DFT results

At the PBE0 level, BaO3 (Aea2) shows a formation energy of -1.36 eV/atom.
According to r²SCAN, ScRe2 intermetallic (Fd-3m, No. 227) has a formation energy of -0.35 eV/atom.
At the r²SCAN level, HgGeN2 (Pna21, No. 33) shows a formation energy of 0.28 eV/atom.
According to r²SCAN, CaLa4Si3O13 (P-3, No. 147) has a formation energy of -3.57 eV/atom.
At the r²SCAN+rVV10 level, stannite-type Cu2HgSnTe4 shows a formation energy of -0.17 eV/atom.
According to r²SCAN, C14 HfFe2 has a formation energy of -0.24 eV/atom.
At the r²SCAN level, magnesium mercury zinc selenide (MgHgZn2Se4) (I-4, No. 82) shows a formation energy of -0.85 eV/atom.
At the HSE level, Sc2Mo3O12 (Pbcn) shows a formation energy of -2.54 eV/atom.